Simulation summary

AuGeY (P6$_{3}$mc), r2SCAN structure | r2SCAN + Boltzmann transport with a constant mean free path (remark: not checked against measurements) | three-axis average of the transverse orbital MR at a field-mean free path product of 100 T nm 3.1 % | three-axis average of the transverse orbital MR at a field-mean free path product of 1000 T nm 120 % | three-axis-averaged longitudinal orbital magnetoresistance at Bλ = 100 T·nm 0.51 % | three-axis-averaged longitudinal orbital magnetoresistance at Bλ = 1000 T·nm 8.0 %
hydroxylated ($\bar{1}$11) surface of monoclinic ZrO$_{2}$ with 4.5 bridging OH groups per nm², N atom (in C4H12NSi; bonded to 2 C and Si, and to Zr of the surface) of the adsorbed product of the step O-H* + SiH2(NEt2)2 → O-SiH2(NEt2)* + HNEt2, coverage 0.75 per nm² | r2SCAN on r2SCAN+rVV10 geometries (remark: the product may have lower forms) | N Bader charge (ground state) -1.52 e | Bader charge of N with the core hole (hole charge included) -1.32 e | ΔN$_{Bader}$ of the adsorbate (core-hole state minus ground state, overestimates charge transfer) 0.17
dried a-SiO$_{2}$ with strained, exposed Si sites and 1.4 free OH/nm², reaction GeH4 → GeH3* + H* (opening one of the surface's Si-O bonds), 1.45 nm² cell | HSE06-D3(BJ)//r2SCAN+rVV10 (remark: r2SCAN+rVV10 missed its lab check on barriers; one patch of a glass that a learned potential made; the slab has a lower form) | activation energy from the adsorbed state 0.61 eV | TS energy relative to separated reactants 0.20 eV
ZnO (zinc monoxide) (P6$_{3}$mc), Cu_Zn at the PSF on the (11$\bar{2}$0) plane, with a shift of 1/2[1-101], charge -1 | r2SCAN (remark: the charge may not stay on the guest) | μ(Cu) far from the fault 0.23 μB
sphalerite-structure AlN:(Ca,Si) with 12.5 at.% Ca and 12.5 at.% Si relative to all cations, stress-free, one quasi-random Al36Ca6Si6N48 cell | r2SCAN+rVV10 | effective coordination of N atoms 3.5 | average bond length of N 1.880 Å
the gas-phase dissociation SeO2Br⁻ → SeOBr⁻ + O | ωB97M-V//ωB97X-D3(BJ) (remark: not checked against measurements; a ground state's spin is unsure) | E$_{diss}$ at 0 K 4.58 eV
removal of NH$_{3}$ from gaseous BF$_{2}$(NH$_{3}$) to leave BF$_{2}$ | ωB97M-V//ωB97X-D3(BJ) (remark: not checked against measurements) | bond dissociation energy (BDE) at 0 K 0.75 eV
gaseous Rh(PMe3), name: (trimethylphosphine)rhodium | ωB97M-V//ωB97X-D3(BJ) | energy change on structural relaxation of the cation after vertical ionization -0.20 eV
amorphous In-Ga-Zn oxide (In:Ga:Zn = 1:2:1), O atom (bonded to 2 Ga and 1 Zn; 3.37 Å from the defect) at interstitial H (charge +1; as a hydroxyl; nearest metals Ga at 2.5 Å, Ga at 2.5 Å, In at 2.6 Å, Ga at 2.9 Å and Ga at 3.3 Å) | r2SCAN (remark: such values missed their lab check; a learned potential made the glass) | ¹⁷O QCC (C_Q) -3.85 MHz | quadrupolar asymmetry parameter η$_{Q}$ 0.49
Cu (copper) (Fm$\bar{3}$m), Ag_Cu + O_i defect complex, 108-site supercell, 4.03 Å apart, sharing 1 host neighbour, O beside 6 Cu | r2SCAN | excess relaxation volume of the pair over the two separated defects combined -0.2 Å³ | maximum host-atom displacement 0.20 Å | net Bader charge of silver -0.17 e | nearest Ag–Cu separation 2.54 Å | displacement of Ag from the ideal lattice site 0.03 Å | net Bader charge of oxygen -1.14 e
O_ad on IrSi(011) (Si termination), axes b < a < c, 1.3 O atoms/nm², most stable site | rev-vdW-DF2 | vertical position of O above the clean surface's outermost atoms 1.08 Å | closest oxygen–silicon contact distance 1.63 Å | Bader effective charge of O -1.23 e
isolated K⁰–Fe⁰ atom pair, lowest electronic state found, spin-unrestricted | scalar-relativistic r2SCAN | S² expectation value at an internuclear distance of 1.8 Å 3.86 | S² expectation value at an internuclear distance of 2 Å 3.88 | S² expectation value at an internuclear distance of 2.2 Å 3.90 | S² expectation value at an internuclear distance of 2.4 Å 3.95
h-BN-like bulk AlN (layers kept flat) with 4.17% cation-site Hf and 4.17% anion-site C substitution, stress-free, one quasi-random Al46Hf2C2N46 cell | LDA (remark: not checked against measurements) | unit-cell edge length a 3.298 Å | c-axis length 4.152 Å
MoCl adsorbed on Si-precovered Mo(321) with 16.2 Si atoms per nm², 1.11 nm² cell | optB88-vdW//rev-vdW-DF2 (remark: the same calculation in rev-vdW-DF2 missed its lab check on clean surfaces) | formation energy with Mo(s), HCl(g) and H$_{2}$(g) as reference states -1.33 eV
gas-phase dissociative electron attachment e⁻ + AlEt2Cl → AlEt2 + Cl⁻ | ωB97M-V//ωB97X-D3(BJ) (remark: not checked against measurements) | thermodynamic threshold (T = 0 K) 1.78 eV
one manganese atom on free-standing monolayer 1H-WSe$_{2}$ with a vacancy of one tungsten and three of its selenium neighbours (cut from the upper face), where it lands from above, in a periodic sheet of 77 atoms | HSE06+rVV10 on r2SCAN+rVV10 geometries | highest occupied eigenvalue aligned to the electrostatic vacuum potential on the atom's side -5.47 eV | lowest unoccupied level relative to vacuum on the atom side -4.68 eV